Within r²SCAN+rVV10, ZrGeTe3Se (No. 62) is found to have a formation energy of -0.7 eV/atom.